Calculated properties

B20 cobalt monosilicide; DFT (LDA); formation energy from the elements -0.75 eV per atom [experiment: formation enthalpy = -0.5203 eV/atom (298 K)]
L21 TiPd2In; r²SCAN+rVV10 (remark: doubtful: it includes the strain energy of another functional's geometry); formation energy from the elements -0.63 eV per atom
Nb2Rh (space group I4/mcm); DFT-r2SCAN; formation energy from the elements -0.29 eV per atom
BaSrPt2As2 (space group P-3m1); DFT-PBEsol; formation energy from the elements -0.99 eV per atom
ZrTi2Os3 (space group P-3m1); PET-OMAD-S (machine-learned potential); formation energy from the elements -0.57 eV per atom
LiCu2SbS4 (space group I-42m); SevenNet-0 (machine-learned potential); formation energy from the elements -0.44 eV per atom
Mg3Pt2Au (space group P4/mmm); DFT-r2SCAN; formation energy from the elements -0.80 eV per atom
Zn8S7Se (space group P3m1); DFT-r2SCAN; formation energy from the elements -0.97 eV per atom
TaZrC (space group P3m1); DFT-r2SCAN; formation energy from the elements -0.67 eV per atom
Sr3CaRh6Zn2 (space group R3m); SG4; formation energy from the elements -0.27 eV per atom
VCrC (space group P3m1); RPA@PBEsol (remark: doubtful: it includes the strain energy of another functional's geometry); formation energy from the elements -0.32 eV per atom
MgSn2HgTe4 (space group P2/m); DFT-PBEsol; formation energy from the elements -0.35 eV per atom
ZrVGa (space group I4/mmm); DFT-r2SCAN; formation energy from the elements -0.45 eV per atom
Cu4Ni2Sn3Sb3 (space group R32); DFT-r2SCAN; formation energy from the elements -0.07 eV per atom
Zr4AuZn3 (space group P4/mmm); DFT-HSE06 (remark: doubtful: it includes the strain energy of another functional's geometry); formation energy from the elements -0.32 eV per atom
TaMoAuPt (space group Pmmm); DFT (LDA); formation energy from the elements -0.23 eV per atom